formula, system, method, remark, "change in ideal work of separation per segregant atom, Rice-Wang thermodynamic model, segregant at its most favourable site on either fracture surface (negative if embrittling) [eV]"
nitrogen solute at the Σ11[1-10](332) symmetrical tilt grain boundary in face-centered cubic copper, 1 solute atom per 1.20 nm², DFT-PBEsol, only its sign in r2SCAN was checked against measurements, -0.32